Formula & Symmetry & System & Theory & Remark & Result \\
\hline
monoclinic Mg$_2$Si$_2$AsP$_3$ & C2 & - & QSGW with the vertex & - & E$_g$ (QSGW with vertex corrections) 2.32 eV; minimum direct band gap from QSGW with vertex corrections 2.32 eV \\
tetragonal Ca$_3$In$_2$O$_6$ & I4/mmm & - & HSE06 & - & V/N 14 Å^3/atom \\
Sr2Mg12Pt7 & P-6 & compare: mixture & RPBE against the same mixture relaxed again & - & RPBE reaction energy for formation from the competing phases -7 meV atom⁻¹ \\
wurtz-stannite Li$_2$CdGeO$_4$ & - & (010)-oriented surface & r2SCAN & - & ionization potential 6.5 eV \\
Li5ReN4 & Pmmn & (101) surface & r2SCAN & - & surface energy 0.8 J/m2 \\
tetragonal LiCuIn$_4$ & I422 & (110)-oriented surface & r2SCAN & on the second side of (110), C next to Cu, O to In and Li & r2SCAN activation energy for CO$_2$ dissociation from the gas phase 0.465 eV; DFT-r2SCAN reaction barrier for CO$_2$ dissociation from the adsorbed molecular precursor 1.17 eV; transition-state energy E$_{TS}$ for dissociative adsorption of CO$_2$ (r²SCAN) 0.47 eV; E$_{FS}$(CO$_2$ dissociation, adjacent fragments, r²SCAN) 0.34 eV \\
hexagonal NbMnGe & P$\bar{6}$2m & neutral missing Mn atom, in the manganese-rich limit & r2SCAN & - & formation energy 1.3 eV \\
wolframite-type InVO$_4$ & - & (010)-oriented surface & r2SCAN+rVV10 & - & surface energy 0.9 J/m2 \\
monoclinic K$_2$Ga$_4$O$_7$ & C2/c & - & an optimally tuned hybrid (PBE-based) & - & optimally tuned α$_{SR}$ 29.4 %; ⟨r²⟩ − ⟨r⟩² of the Wannier function used for tuning 1.05 Å² \\
rhombohedral Ni$_5$O$_8$ & R$\bar{3}$m & (01$\bar{1}$5)-oriented surface & r2SCAN & - & r2SCAN-calculated adsorption energy E$_{ads}$ for H$_2$O -1.06 eV; r2SCAN-calculated adsorption energy E$_{ads}$ for NH$_3$ -1.37 eV; ΔE$_{ad}$(H$_2$O) − ΔE$_{ad}$(NH$_3$) from DFT with r²SCAN 0.305 eV \\
Sr2GaBr & P21/m & - & r2SCAN+rVV10 & - & total magnetic moment per atom 0.0 μB/atom \\
orthorhombic MgGa$_2$GeN$_4$ & Pmn2$_1$ & - & r2SCAN & - & elastic shear modulus 102 GPa; Young's modulus (Y) 257 GPa \\
K$_2$V$_3$O$_8$ fresnoite & - & (100)-oriented surface & r2SCAN & - & CO adsorption energy (ΔE$_{ads}$) at a cationic metal or metalloid center -0.25 eV \\
fergusonite LuTaO$_4$ & C2/c & - & r2SCAN & - & total magnetic moment per atom 0.0 μB/atom \\
MgMo2O4 & Pnma & - & r2SCAN+U & - & largest atomic magnetic moment 1.58 μ_B; magnetization 0.00 T \\
YNiBiO & P4/nmm & - & r2SCAN & - & ΔH$_f$ -1.7 eV/atom \\
orthorhombic Pd$_7$Se$_4$ & P2$_1$2$_1$2 & (001)-oriented surface & BEEF-vdW, on RPBE's structures & - & adsorption energy ΔE_O calculated with the BEEF-vdW functional 1.51 eV; BEEF-vdW adsorption energy of OOH 3.90 eV; ΔΔE_ads(O − OOH) from DFT with BEEF-vdW -2.39 eV \\
trigonal CdZn$_4$S$_5$ & P3m1 & - & r2SCAN+rVV10 & - & particle flatness (Wulff model) 1 \\
orthorhombic Gd$_2$Ni$_2$Zn & Immm & - & r2SCAN & - & theoretical density 8.92 g/cm3; E$_{hull}$ (compound itself excluded from the hull) -15 meV atom⁻¹; E$_{coh}$ 4.14 eV/atom; D(E$_F$) 0.61 per eV per atom \\
fluorite-type NiSi$_2$ & - & (331)-oriented surface, spin-restricted & LDA & - & surface energy 1.4 J/m2 \\
orthorhombic LaNi & Cmcm & - & r2SCAN & - & average energy of a set of vacancies 1.19 eV \\
L21 Co$_2$VAl & - & - & r2SCAN, from the Fermi surface & - & ⟨ħω_p⟩ 2.73 eV \\
orthorhombic Pu$_2$Al$_3$Si$_4$ & Cmce & (101)-oriented surface & r2SCAN & - & surface energy 1.1 J/m2 \\
tetragonal La$_2$ZnSnBi$_3$ & P$\bar{4}$m2 & - & r2SCAN+rVV10 & - & computed E$_g$ 0.0 eV \\